| compound | method | remark | E_a relative to separately adsorbed reactants [eV] |
|---|---|---|---|
| reaction between adsorbed H2O and adsorbed Cl giving adsorbed HCl and adsorbed OH on Si-terminated C49-TiSi2(021) (indexed with a < c < b) | RPBE//rev-vdW-DF2 | - | 0.84 |
| the reaction Mo(CH2CHCHCH2)* + O* → Mo(CH2CHCCH2)* + OH* on Mo(110) | rev-vdW-DF2 | this method missed its lab check | 1.78 |
| conversion of adsorbed CH3N(C)CH2CCH2 and adsorbed oxygen into adsorbed CH3N(C)CH2CCH and adsorbed OH on Ni(111) | r2SCAN+rVV10//rev-vdW-DF2 | the same calculation in rev-vdW-DF2 missed its lab check | 0.88 |
| surface step RuF* + H* → Ru* + HF* on a Ru(0001) surface | r2SCAN+rVV10//rev-vdW-DF2 | the same calculation in rev-vdW-DF2 missed its lab check; the saddle is only one stage's, and another may be higher; DFT didn't follow the whole path | 1.70 |